First-principles data

TiAgAl3 (P3m1), on the lattice of TiCuAl3; hybrid DFT (HSE06); average DOS within approximately ±0.2 eV of the Fermi level: 0.449 states/eV per atom
orthorhombic ZnCoTi (Cmcm, #63), at the lattice parameters of ZrCoZn; DFT (PBEsol); average DOS within approximately ±0.2 eV of the Fermi level: 0.586 states/eV per atom
rhombohedral Zn2CuCa (R3m, #160); DFT (r2SCAN); average DOS within approximately ±0.2 eV of the Fermi level: 0.437 states/eV per atom; mean carrier speed at the Fermi energy: 7.423 10⁵ m/s; unscreened plasma energy averaged over polarisation directions: 6.578 eV; intraband plasma frequency ωp (E ∥ ab): 7.518 eV; Drude plasma energy ħω_p along the c axis: 4.096 eV; ρ0λ averaged over transport directions: 10.67 10⁻¹⁶ Ω m²
Ta2Mo3 (R-3m), on the lattice of V2Mo3; MS1; average DOS within approximately ±0.2 eV of the Fermi level: 0.467 states/eV per atom
tetragonal ZnCoMn2 (P4mm, #99), biaxially strained by -1.5% in the (100) plane; PBEsol+SOC; average DOS within approximately ±0.2 eV of the Fermi level: 1.028 states/eV per atom; largest local spin magnetic moment μ_spin: 3.232 μB; maximum absolute local orbital moment: 0.041 μB
orthorhombic Sn3Rh5 (Cmmm, #65); N12; average DOS within approximately ±0.2 eV of the Fermi level: 0.592 states/eV per atom
tetragonal Ga4Mg (I4/m, #87); DFT (PBEsol); average DOS within approximately ±0.2 eV of the Fermi level: 0.418 states/eV per atom; unscreened plasma energy averaged over polarisation directions: 9.419 eV; intraband plasma frequency ωp (E ∥ ab): 9.285 eV; Drude plasma energy ħω_p along the c axis: 9.682 eV; ρ0λ averaged over transport directions: 7.343 10⁻¹⁶ Ω m²; resistivity–mean free path product in the basal plane: 7.340 10⁻¹⁶ Ω m²
tetragonal RuTi4 (I4/m, #87); r2SCAN+rVV10; average DOS within approximately ±0.2 eV of the Fermi level: 1.244 states/eV per atom
tetragonal WTaTi2N4 (I4/mmm, #139); WC; average DOS within approximately ±0.2 eV of the Fermi level: 0.468 states/eV per atom
hexagonal PtRu2 (P-62m, #189), at the lattice parameters of Ru2Ni; DFT (PBEsol); average DOS within approximately ±0.2 eV of the Fermi level: 1.017 states/eV per atom; unscreened plasma energy averaged over polarisation directions: 6.348 eV; Drude plasma energy ħω_p along the c axis: 6.731 eV; ρ0λ averaged over transport directions: 5.659 10⁻¹⁶ Ω m²; resistivity–mean free path product in the basal plane: 6.716 10⁻¹⁶ Ω m²; ρλ along the c-axis: 4.305 10⁻¹⁶ Ω m²
rhombohedral Al4Ag (R-3m, #166), +1% [11-20] uniaxial strain; hybrid DFT (HSE06) (remark: doubtful); average DOS within approximately ±0.2 eV of the Fermi level: 0.264 states/eV per atom
NbRu2Pt (P4/mmm); AM05; average DOS within approximately ±0.2 eV of the Fermi level: 0.816 states/eV per atom; mean carrier speed at the Fermi energy: 4.455 10⁵ m/s
tetragonal Ru3Zr5 (P4/mmm, #123); DFT (r2SCAN); average DOS within approximately ±0.2 eV of the Fermi level: 0.652 states/eV per atom
tetragonal PdPtHf4 (P4/mmm, #123); r2SCAN+SOC; average DOS within approximately ±0.2 eV of the Fermi level: 0.541 states/eV per atom
tetragonal AuTa (P4/mmm, #123); HISS; average DOS within approximately ±0.2 eV of the Fermi level: 0.471 states/eV per atom; mean carrier speed at the Fermi energy: 8.151 10⁵ m/s
tetragonal IrDySi3 (I4mm, #107); HSE12s; average DOS within approximately ±0.2 eV of the Fermi level: 0.215 states/eV per atom; spin polarization P close to the Fermi level: 0.82 %; largest local spin magnetic moment μ_spin: 5.050 μB [expt.: ordered moment 8.7 μB (for Dy, average moment, incommensurate modulated structure, 161Dy Mossbauer)]
orthorhombic SnZn2Sc2 (Cmmm, #65); r2SCAN+rVV10+SOC; average DOS within approximately ±0.2 eV of the Fermi level: 0.794 states/eV per atom
trigonal Cr4W3Nb2 (P-3m1, #164); AM05 (remark: doubtful); average DOS within approximately ±0.2 eV of the Fermi level: 0.445 states/eV per atom
hexagonal Au2C (P63/mmc, #194); hybrid DFT (HSE06); average DOS within approximately ±0.2 eV of the Fermi level: 0.372 states/eV per atom
tetragonal PdLaGe2Si (I4mm, #107); AM05; average DOS within approximately ±0.2 eV of the Fermi level: 0.265 states/eV per atom
δ′-Ti2N (I41/amd, #141), biaxially strained by -1% in the (001) plane; DFT (PBEsol); average DOS within approximately ±0.2 eV of the Fermi level: 0.395 states/eV per atom; total energy per atom referenced to zero strain: 3.839 meV per atom; mean in-plane stress (negative in compression): -5.168 GPa
rhombohedral Ga2Mg2BaLi2 (R-3m, #166), at the lattice parameters of Li2BaMg2Si2; DFT (PBEsol); average DOS within approximately ±0.2 eV of the Fermi level: 0.685 states/eV per atom
trigonal Zr3SSeTe4 (P3m1, #156); r2SCAN+rVV10; average DOS within approximately ±0.2 eV of the Fermi level: 0.151 states/eV per atom
rhombohedral InZn2N (R-3m, #166); r2SCAN+SOC; average DOS within approximately ±0.2 eV of the Fermi level: 0.232 states/eV per atom; mean carrier speed at the Fermi energy: 5.904 10⁵ m/s
cubic Ag3CrTe4 (P-43m, #215); TASK; average DOS within approximately ±0.2 eV of the Fermi level: 0.504 states/eV per atom; spin polarization P close to the Fermi level: 32.73 %; largest local spin magnetic moment μ_spin: 3.299 μB
tetragonal CrBa2O4 (I4/mmm, #139); DFT (PBEsol); average DOS within approximately ±0.2 eV of the Fermi level: 0.438 states/eV per atom; spin polarization P close to the Fermi level: 98.49 %; Voigt–Reuss–Hill shear modulus: 50.78 GPa; VRH Young's modulus: 132.9 GPa; C11: 184.1 GPa; C12: 115.6 GPa
AlB2-type TaB2 (P6/mmm, #191); MS2; average DOS within approximately ±0.2 eV of the Fermi level: 0.336 states/eV per atom; mean carrier speed at the Fermi energy: 8.886 10⁵ m/s
tetragonal CoV2 (I4/mcm, #140); DFT (r2SCAN); average DOS within approximately ±0.2 eV of the Fermi level: 1.079 states/eV per atom
rhombohedral ordered Sn0.5Ge0.5 (R-3m, #166), pressurized to 1 GPa; MS0; average DOS within approximately ±0.2 eV of the Fermi level: 0.150 states/eV per atom; mean carrier speed at the Fermi energy: 5.277 10⁵ m/s
chi-Co3W, biaxially strained by -1% in the (0001) plane; DFT (PBEsol); average DOS within approximately ±0.2 eV of the Fermi level: 0.780 states/eV per atom; spin polarization P close to the Fermi level: 0.03 %; largest local spin magnetic moment μ_spin: 0.289 μB; total energy per atom referenced to zero strain: 4.666 meV per atom; mean in-plane stress (negative in compression): -6.787 GPa
trigonal TiTa2Si2C5 (P3m1, #156), biaxially strained by -3% in the (11-20) plane; r2SCAN+rVV10+SOC; average DOS within approximately ±0.2 eV of the Fermi level: 0.235 states/eV per atom
TaRhPtCu (F-43m); OFR2; average DOS within approximately ±0.2 eV of the Fermi level: 0.737 states/eV per atom; mean carrier speed at the Fermi energy: 3.692 10⁵ m/s